First-principles data

* Ca3LaRh2 (space group C2/m): DFT (r2SCAN) spectral extent of optical hyperbolicity 0.00 eV, average interband contribution to Im(ε) in the 800–2500 nm range 33
* La3Mg2Au3In (space group Amm2, no. 38): DFT (r2SCAN) spectral extent of optical hyperbolicity 0.00 eV, average interband contribution to Im(ε) in the 800–2500 nm range 36
* Mg4Zn5 (space group I4/mmm): DFT (r2SCAN) spectral extent of optical hyperbolicity 0.00 eV, average interband contribution to Im(ε) in the 800–2500 nm range 65
* YGaSi (space group P63/mmc, no. 194): DFT (r2SCAN) spectral extent of optical hyperbolicity 0.00 eV, average interband contribution to Im(ε) in the 800–2500 nm range 40
* SrY3 (space group P-6m2, no. 187): DFT (r2SCAN) spectral extent of optical hyperbolicity 0.00 eV, average interband contribution to Im(ε) in the 800–2500 nm range 27
* ScCu (space group Pnma): DFT (r2SCAN) spectral extent of optical hyperbolicity 0.00 eV, average interband contribution to Im(ε) in the 800–2500 nm range 40
* Hf2ZrIrAg2Al3 (space group Amm2): DFT (r2SCAN) spectral extent of optical hyperbolicity 0.00 eV, average interband contribution to Im(ε) in the 800–2500 nm range 29
* Rh2In2Ga (space group Immm): DFT (r2SCAN) spectral extent of optical hyperbolicity 0.00 eV, average interband contribution to Im(ε) in the 800–2500 nm range 17
* Ba2Cu2Al (space group Immm, no. 71): DFT (r2SCAN) spectral extent of optical hyperbolicity 0.00 eV, average interband contribution to Im(ε) in the 800–2500 nm range 28
* tantalum disulphide (TaS2) (space group R-3m, no. 166): r2SCAN+rVV10 spectral extent of optical hyperbolicity 0.44 eV, average interband contribution to Im(ε) in the 800–2500 nm range 4.7
* In3Sb (space group Pmmm, no. 47): r2SCAN+rVV10 spectral extent of optical hyperbolicity 0.00 eV, average interband contribution to Im(ε) in the 800–2500 nm range 85
* Mg2NiRuGe2 (space group Ibam): DFT (r2SCAN) spectral extent of optical hyperbolicity 0.00 eV, average interband contribution to Im(ε) in the 800–2500 nm range 28
* ScMgNb (space group P4/nmm, no. 129): DFT (r2SCAN) spectral extent of optical hyperbolicity 0.00 eV, average interband contribution to Im(ε) in the 800–2500 nm range 50
* La2AgAu4Ga3 (space group P-4m2): DFT (r2SCAN) spectral extent of optical hyperbolicity 0.00 eV, average interband contribution to Im(ε) in the 800–2500 nm range 38
* CaLaCu2 (space group P21/m, no. 11): DFT (r2SCAN) spectral extent of optical hyperbolicity 0.00 eV, average interband contribution to Im(ε) in the 800–2500 nm range 38
* ScHf2Zr4Ti (space group P4/mmm, no. 123): DFT (r2SCAN) spectral extent of optical hyperbolicity 0.00 eV, average interband contribution to Im(ε) in the 800–2500 nm range 39
* La7Zn3N2 (space group Cmmm, no. 65): DFT (r2SCAN) spectral extent of optical hyperbolicity 0.00 eV, average interband contribution to Im(ε) in the 800–2500 nm range 37
* Sc2MgAu3 (space group P4/mmm, no. 123): DFT (r2SCAN) spectral extent of optical hyperbolicity 0.00 eV, average interband contribution to Im(ε) in the 800–2500 nm range 28
* CaPt5 (space group P6/mmm): DFT (r2SCAN) spectral extent of optical hyperbolicity 0.00 eV, average interband contribution to Im(ε) in the 800–2500 nm range 55
* BaAuZn3 (space group I4mm): DFT (r2SCAN) spectral extent of optical hyperbolicity 0.00 eV, average interband contribution to Im(ε) in the 800–2500 nm range 43
* Ca2Cu7Al (space group P-4m2): DFT (r2SCAN) spectral extent of optical hyperbolicity 0.00 eV, average interband contribution to Im(ε) in the 800–2500 nm range 40
* SrMgBi2 (space group P4/nmm, no. 129): r2SCAN+rVV10 spectral extent of optical hyperbolicity 1.29 eV, average interband contribution to Im(ε) in the 800–2500 nm range 1.1
* Au2Al2Sn (space group I4/mmm): DFT (r2SCAN) spectral extent of optical hyperbolicity 0.00 eV, average interband contribution to Im(ε) in the 800–2500 nm range 30
* CaAu2Si (space group Cmcm): DFT (r2SCAN) spectral extent of optical hyperbolicity 0.00 eV, average interband contribution to Im(ε) in the 800–2500 nm range 29
* Ag2AuZn5 (space group I4/mmm, no. 139): DFT (r2SCAN) spectral extent of optical hyperbolicity 0.00 eV, average interband contribution to Im(ε) in the 800–2500 nm range 14
* HfCu2Zn2 (space group Pmmn): DFT (r2SCAN) spectral extent of optical hyperbolicity 0.00 eV, average interband contribution to Im(ε) in the 800–2500 nm range 37
* In4Ga (space group P4/nbm): DFT (r2SCAN) spectral extent of optical hyperbolicity 0.00 eV, average interband contribution to Im(ε) in the 800–2500 nm range 82
* BiCoSe2 (space group R-3m, no. 166): DFT (r2SCAN) spectral extent of optical hyperbolicity 0.58 eV, average interband contribution to Im(ε) in the 800–2500 nm range 17
* TaPd7 (space group I4/mmm, no. 139): DFT (r2SCAN) spectral extent of optical hyperbolicity 0.00 eV, average interband contribution to Im(ε) in the 800–2500 nm range 49
* ordered Sr0.2Ca0.8Sn3 (space group P4/mmm, no. 123): DFT (r2SCAN) spectral extent of optical hyperbolicity 0.00 eV, average interband contribution to Im(ε) in the 800–2500 nm range 93
* Sr2IrSi (space group Amm2, no. 38): DFT (r2SCAN) spectral extent of optical hyperbolicity 0.10 eV, average interband contribution to Im(ε) in the 800–2500 nm range 18
* MgCu5Ga2 (space group P4/mmm): DFT (r2SCAN) spectral extent of optical hyperbolicity 0.00 eV, average interband contribution to Im(ε) in the 800–2500 nm range 9.5